Computed values

PBEsol predicts that HfTi2Nb3 [C2/m, No. 12] has an enthalpy of formation of 0.05 eV per atom.

r²SCAN+rVV10 gives LiCu3Bi8Te2 [R-3m] a total magnetic moment per atom of 0.00 Bohr magnetons per atom.

r2SCAN predicts that GeSiB38As38(1-100) [P1, No. 1] (remark: may be polar) has an E_surf of 1.58 J m⁻².

r2SCAN predicts that OsSi2(1 1 0) [Cmce, No. 64] has an E_surf of 1.68 J m⁻².

r2SCAN gives PbSc3Te6 [C2/m] an enthalpy of formation of -1.08 eV per atom.

Boltzmann equation in PET-MAD, on a structure that the potential relaxed and DFT didn't gives RuTe2 [Pa-3, No. 205] (temperature: 300) a coherence fraction κC/κL at 300 K (MLIP, BTE) of 1.70 %, a fraction of the scattering of heat-carrying phonons arising from four-phonon (4ph) processes at 300 K in a Boltzmann transport calculation with a machine learning interatomic potential (MLIP) of 7.4 %, a thermal-conductivity-weighted median phonon mean free path at 300 K from the BTE with a machine-learning interatomic potential of 51.1 nm, a lattice contribution to the a-axis thermal conductivity at 300 K (MLFF + BTE) of 13.65 W/mK, a b-axis lattice thermal conductivity at 300 K (machine-learned interatomic potential, phonon BTE) of 13.65 W/mK and a lattice thermal conductivity along [001] at 300 K obtained by solving the BTE with MLIP force constants of 13.65 W/mK.

r²SCAN+rVV10 gives CuCd2InSe4 [I-42m] a bulk modulus K of 59 GPa.

a calculation of effective masses (r²SCAN on HSE06's structure, without spin-orbit coupling) gives MgSeO4 [Imma, No. 74] a conduction-band density of states effective mass of 0.51 m_e, a hole density-of-states effective mass of 6.49 m_e, an average effective mass of holes of 2.88 m_e, a closest approach in energy of the next band to the lowest conduction band in the vicinity of the CBM of 0.73 eV, an electron effective mass in the lightest direction of 0.39 m_e and a heaviest principal electron mass of 0.61 m_e.

r²SCAN+rVV10 gives CaCo2GeO6 [R-3] (temperature: 300) a κL,c(300 K) from DFT (r2SCAN) + phonon BTE of 8.16 W/mK.

r2SCAN predicts that CuBe2GaTe4 [I-4, No. 82] has a total magnetic moment per atom of 0.00 Bohr magnetons per atom.

r2SCAN predicts that Pt2Ga2Al [P-3m1, No. 164] has an RMS Fermi velocity vF,rms of 10.48 10⁵ m/s, an unscreened plasma frequency along a of 5.98 eV, an ωp,b of 5.98 eV and a plasma frequency along the c axis of 4.72 eV.

r²SCAN+U, of the electrons alone, at long wavelengths predicts that Cu3Ta7O19 [P63/m, No. 176] has a refraction index of 2.394 and a birefringence of 0.062.

r2SCAN gives Fe5Co24 [I-43m, No. 217] a theoretical density of 8.80 g/cm3, an energy relative to competing phases of 61 meV/atom, a cohesive energy (E_coh) of 4.73 eV per atom and a total DOS at the Fermi energy of 0.93 per eV per atom.

HSE06 gives AgZn2BO4 [I-42m, No. 121] an atomic volume of 10.5 A^3/atom.

phonons alone in r²SCAN, at 300 K predicts that CsKCl [R3m, No. 160] (spin-orbit: if heavy) has a phonon-limited electrical resistivity at 300 K (r2SCAN, including any spin-orbit correction) of 15.99 μΩ cm and an electron MFP at 300 K (r²SCAN, incl. SOC correction if any) of 35.7 nm.

r2SCAN gives SrCu2SiTe4 [I-42m, No. 121] a high-frequency dielectric constant ε∞ (r2SCAN) of 9.31.